Calculated properties

KNaTa2S6 (space group P4/mmm) (at 2 GPa) was studied in r2SCAN+D3(BJ) (remark: doubtful), where its density of states within about 0.2 eV of the Fermi level equals 0.259 states/eV per atom.
Within r2SCAN, cubic Laves phase Al2Lu (space group No. 227) (+0.75% biaxial strain in the (001) plane) is found to have a density of states within about 0.2 eV of the Fermi level of 0.540 states/eV per atom.